Computed values

trigonal Nb₂VSe₄Te₂ in P3m1, no. 156; optPBE-vdW; density of states within about 0.2 eV of the Fermi level 0.866 states/eV per atom; spin polarisation near the Fermi level 1.89 %; largest spin moment on one atom 0.889 μB